Ta4Nb2C3 (P31m), Ta_i[0] center, 27-atom cell
functional: HISS+SOC
electronic density of states near the Fermi level (within about 0.4 eV): 0.237 states/eV per atom

Y3PSb2 (I4/mmm), (001) surface, 8.9 Å film
functional: r2SCAN meta-GGA
WF: 4.20 eV

Nb2Ru (P-3m1), (11-20) surface, 9.0 Å film
functional: GGA-PBEsol
electronic density of states near the Fermi level (within about 0.2 eV): 0.893 states/eV per atom

LaMn3Ge2 (P63/mmc), (10-10) surface, 3.5 Å film
functional: GGA-PBEsol
surface energy per unit area: 1.91 J/m²

Sc3Pd2NiSn3 (P31m), Sb substituting for Sn, 1 in 9
functional: GGA-PBEsol
electronic density of states near the Fermi level (within about 0.4 eV): 0.418 states/eV per atom

MnCu2Ga (Fm-3m), (110) surface, 8.3 Å film
functional: BEEF-vdW
remark: doubtful: it includes the strain energy of another functional's geometry
surface energy per unit area: 1.21 J/m²

ZrTaSi (P4/nmm), Vac_Ta[0] center, 24-atom cell, from the pure elements
functional: r2SCAN+rVV10+SOC
defect formation enthalpy ΔH_f: 2.38 eV

Sr2Pt4Si3 (C2), Pt_Si[0] center (4-fold site), 36-atom cell, from the pure elements
functional: r2SCAN+SOC
remark: doubtful: it includes the strain energy of another functional's geometry
defect formation enthalpy ΔH_f: 1.18 eV

Au3Cu (Pm-3m)
functional: OFR2
electronic density of states near the Fermi level (within about 0.4 eV): 0.295 states/eV per atom

TiPtTe4 (P-3m1), Vac_Ti[0] center, 24-atom cell, from the pure elements
functional: PET-OMAD-S (machine-learned potential)
remark: doubtful: it includes the strain energy of another functional's geometry
defect formation enthalpy ΔH_f: 3.24 eV

In2Te5 (C2/m), sheet, 1 layer
functional: HSE06+D3
avg. NN distance r_NN: 2.802 Å
distance between the outermost atomic planes: 4.051 Å
lattice constant a: 4.309 Å
b: 16.78 Å

CoNiCu2 (R3m), (11-20) surface, 6.2 Å film
functional: HSE06 hybrid DFT
magnetic moment: 0.71 Bohr magnetons per atom

WRh2Co (Ama2), (010) surface, 9.2 Å film
functional: optB88-vdW
electronic density of states near the Fermi level (within about 0.2 eV): 1.145 states/eV per atom
spin polarization P close to the Fermi level: 6.36 %

Na3Sr3Sb2Bi (P-62m)
functional: GGA-PBEsol
calculated smallest valence-to-conduction band gap at the same k-point: 0.672 eV

SrCaRuH6 (F-43m)
functional: r2SCANh
calculated band gap: 3.54 eV

BaSr8Ca4, (100)-oriented film, about 7 Å thick (on the ordered crystal's own axes), with Eu for the outermost Ca
functional: HSE06 hybrid DFT
WF: 2.56 eV